* iron oxide (Fe5O6) in #2: r²SCAN+U magnetization 0.00 T, energy of the lowest non-ferromagnetic order relative to the ferromagnetic state -93 meV per magnetic atom
* chromium titanium fluoride (CrTiF5) in #15: DFT-r2SCAN magnetization 0.60 T; vs expt.: saturation moment per atom 0.254 μB
* intermetallic NpOsPt in #8: DFT-PBE magnetization 0.75 T, Fermi-level spin polarization magnitude 69 %, energy of the lowest non-ferromagnetic order relative to the ferromagnetic state 23 meV per magnetic atom
* lithium manganese oxide (LiMn2O4) in #10: r²SCAN+U magnetization 0.00 T, energy of the lowest non-ferromagnetic order relative to the ferromagnetic state -4 meV per magnetic atom
* cesium silver iron bromide (Cs2AgFeBr6) in #225: DFT-HSE06 magnetization 0.00 T
* Ba2TiReO6 in Fm-3m: DFT-r2SCAN magnetization 0.00 T, energy of the lowest non-ferromagnetic order relative to the ferromagnetic state -203 meV per magnetic atom
* manganese osmium oxide (MnOs2O6) in #12: r²SCAN+U magnetization 0.00 T, energy of the lowest non-ferromagnetic order relative to the ferromagnetic state -6 meV per magnetic atom
* cesium palladium bromide (CsPdBr3) in #221: r²SCAN+rVV10 magnetization 0.00 T, Fermi-level spin polarization magnitude 0.0 %